Computed values

Formula	Case	Method	Bader charge of the reacting Cl atom at the transition state [e]
Ta(110) with a terrace Cl density of 0.8 per nm²	etch step *TaO + *Cl → TaOCl(g) (the Ta is an adatom, and takes Cl from the terrace), 1.23 nm² cell	r²SCAN+rVV10	-0.74